Simulation summary

When monoclinic SiH₄ in C2/c is calculated with r2SCAN+D3, the D_calc is 0.86 g cm⁻³ and the energy relative to competing phases is 2 meV per atom.